Calculated properties

r2SCAN, intrinsic part, bands filled at 300 K predicts that tetragonal Nb₂ReO₃ (P4/mmm) (remark: without its moments) has a spin Hall conductivity in r2SCAN of -343 ħ/e S/cm and a spin Hall conductivity in r2SCAN with the spin along its own flow of 209 ħ/e S/cm.

r2SCAN, intrinsic part, bands filled at 300 K gives trigonal TiTa₁₀Nb₃C₇ (P3m1) a spin Hall conductivity in r2SCAN of -1173 ħ/e S/cm.

r2SCAN, intrinsic part, bands filled at 300 K predicts that trigonal Pd₄Au₆Po₄Te₇ (P-3m1) has a spin Hall conductivity in r2SCAN of 924 ħ/e S/cm and a spin Hall conductivity in r2SCAN with the spin along its own flow of 125 ħ/e S/cm.